DFT results

[r²SCAN+rVV10] MnCr2VTe6 (space group R3): field gradient Vzz (Mn) = 0.34 ×10²¹ V/m², field gradient's asymmetry (Mn) = 0.00, quadrupole coupling size (Mn) = 2.67 MHz, highest NQR line (Mn) = 0.802 MHz, field gradient Vzz (V) = 0.88 ×10²¹ V/m², field gradient's asymmetry (V) = 0.00
[r²SCAN+rVV10] C18H18N2S2 (space group Cc): mean electron effective mass = 3.30 electron masses
[r2SCAN meta-GGA] CuSb₂Ti₆ (space group P6̄2m): electrons per atom (filled shells, Sb 5p) = 3.8, band centre from the Fermi level (filled shells, Sb 5p) = -3.81 eV
[r2SCAN meta-GGA] Ag₄Y₅Zr (space group P4/mmm): plasma frequency = 3.15 eV, rms Fermi velocity = 3.69 ×10⁵ m/s, resistivity times mean free path = 20.0 ×10⁻¹⁶ Ω m², lowest plasma frequency = 2.22 eV, highest plasma frequency = 3.53 eV, resistivity times mean free path along best axis = 16.5 ×10⁻¹⁶ Ω m²
[r²SCAN+rVV10] C9H11BrN2O4 (space group P21): electrons per atom (filled shells, N 2p) = 2.9, band centre from the valence band top (filled shells, N 2p) = -7.28 eV, electrons per atom (filled shells, Br 4p) = 5.6, band centre from the valence band top (filled shells, Br 4p) = -0.31 eV
[r²SCAN+rVV10] SnTe2 (space group P21/m): interband ε2 (3 eV) = 13, interband ε2 (5 eV) = 7.0
[HSE06 hybrid DFT] C13H15F5OZn (space group P-1): calculated band gap = 5.5 eV
[r2SCAN meta-GGA] B₅EuO₁₀Zn (space group P2₁/c): net magnetic moment = 0.4 μB per atom